First-principles data

formula  space group  theory  result
BiIn3Na4S8  R-3m  r2SCAN  number of electrons in occupied 6s states per Bi atom 2.0; centre of gravity of the occupied Bi 6s states with respect to the top of the valence band -9.41 eV; number of electrons in occupied 6p states per Bi atom 2.1; number of electrons in occupied 5s states per In atom 0.9; centre of gravity of the occupied In 5s states with respect to the top of the valence band -5.97 eV; number of electrons in occupied 5p states per In atom 1.5
Mg2NiZn2  C2/c  r2SCAN  number of electrons in occupied 3d states per Ni atom 9.1; centroid of the occupied Ni 3d PDOS (E_F = 0) -1.60 eV; number of electrons in occupied 3d states per Zn atom 10; centroid of the occupied Zn 3d PDOS (E_F = 0) -7.63 eV